Computed values

Formula	System	Functional	Remark	Result
bare Mo(110)	reaction Hf(NMe2)4 → C8H23HfN4* + H* (by C-H scission; Hf(NMe2)4 = tetrakis(dimethylamido)hafnium) at a full inhibitor layer of (dimethylamino)trimethylsilane (bound by SiMe3(NMe2) → SiC5H14N* + ½ H2; 2.0 per nm²), less one molecule per cell,, 1.54 nm² cell	rev-vdW-DF2//r²SCAN+rVV10	not checked against measurements; its electronic state is in doubt	ΔE‡ relative to the separated reactants -1.72 eV; activation barrier relative to the adsorbed state 0.30 eV; transition-state destabilization by the inhibitor (positive if raised), inhibited minus uninhibited surface at their respective best sites 1.10 eV
amorphous SiO2 surface bearing 4.1 OH groups per nm²	reaction O-H* + SiMe2Cl2 → O-SiMe2Cl* + HCl (SiMe2Cl2 = dichlorodimethylsilane), 1.45 nm² cell	r²SCAN+rVV10	this method missed its lab check on barriers; one patch of a glass that a learned potential made; the reference surface relaxed to a lower form; the slab has a lower form	ΔE‡ relative to the separated reactants 0.21 eV
clean W(110)	reaction Ta(NMe2)5 → Ta(NMe2)4* + NMe2* (Ta(NMe2)5 = pentakis(dimethylamido)tantalum) at a full inhibitor layer of acetylacetone (enol) (bound by Hacac → C5H7O2* + ½ H2; 2.7 per nm²), less one molecule per cell,, 1.48 nm² cell	rev-vdW-DF2//r²SCAN+rVV10	not checked against measurements	ΔE‡ relative to the separated reactants 0.51 eV; activation barrier relative to the adsorbed state 1.41 eV; transition-state destabilization by the inhibitor (positive if raised), inhibited minus uninhibited surface at their respective best sites 2.55 eV
amorphous HfO2 surface bearing 6.7 OH groups per nm²	reaction O-H* + Hf(NMe2)4 → O-Hf(NMe2)3* + HNMe2 (Hf(NMe2)4 = tetrakis(dimethylamido)hafnium) at a full inhibitor layer of methoxytrimethylsilane (bound by SiMe3(OMe) + H* → SiC3H9* + CH4O; 2.5 per nm²), less one molecule per cell,, 1.19 nm² cell	HSE06-D3(BJ)//r²SCAN+rVV10	not checked against measurements; from a constrained structure, not a true saddle; one patch of a glass that a learned potential made	ΔE‡ relative to the separated reactants -1.22 eV; transition-state destabilization by the inhibitor (positive if raised), inhibited minus uninhibited surface at their respective best sites 0.84 eV
amorphous Al2O3 surface bearing 7.2 OH groups per nm²	reaction Mo(CO)6 → Mo(CO)5* + CO at a full inhibitor layer of butylphosphonic acid (bound by BuPO3H2 + OH* → PC4H10O3* + H2O; 5.4 per nm²), less one molecule per cell,, 1.11 nm² cell	r²SCAN+rVV10	not checked against measurements; from a constrained structure, not a true saddle; one patch of a glass that a learned potential made; the reference layer relaxed to a lower form; the slab has a lower form	ΔE‡ relative to the separated reactants 4.25 eV; activation barrier relative to the adsorbed state 4.87 eV
non-crystalline Si3N4 with 4.3 surface NH2 and 4.3 surface NH per square nanometer	reaction N-H* + MoCl5 → N-MoCl4* + HCl at a full inhibitor layer of hexafluoroacetylacetone (enol) (bound by Hhfac + NH2* → C5HO2F6* + NH3; 1.7 per nm²), less one molecule per cell,, 1.16 nm² cell	HSE06-D3(BJ)//r²SCAN+rVV10	not checked against measurements; its edge-sharing tetrahedra may be unusually reactive; one patch of a glass that a learned potential made; the slab has a lower form	ΔE‡ relative to the separated reactants -0.21 eV; activation barrier relative to the adsorbed state 1.25 eV; transition-state destabilization by the inhibitor (positive if raised), inhibited minus uninhibited surface at their respective best sites 1.05 eV; ΔEr for forming the adsorbed products from the non-interacting reactants -0.83 eV; reaction energy between isolated reactants and isolated products -0.66 eV
PSG with a 1:8 P:Si atomic ratio (modeled as Si32P4O74)	reaction Si-O + HF → Si-F + H-O of one molecule with one Si-O bond, at one 1.62 Å bond picked as typical, with the attacked Si bonded to 4 O, and the leaving O to 2 Si at an angle of 148° to the bond	rev-vdW-DF2 on r²SCAN+rVV10 geometries	barely checked against measurements; the glass is a bond-switching model; probably about 0.2 eV too low, to judge by coupled cluster on molecules	energy of the activated complex relative to the free gas and the bare glass 1.07 eV; E_act with respect to the molecule's most favorable state next to the bond 1.29 eV
clean Al0.5Ga0.5N (10-10)	reaction NH3(g) → NH2* + H* (dissociative adsorption; NH2 goes to the Ga atom and H to the N atom) at two bonded surface atoms (bare Ga and bare N), 1.27 nm² cell	RPBE//r²SCAN+rVV10	r2SCAN+rVV10 missed its lab check on barriers; one random arrangement of the alloy	ΔETS with reactants at infinite separation as reference -0.26 eV; reverse activation barrier Ea(rev) 1.23 eV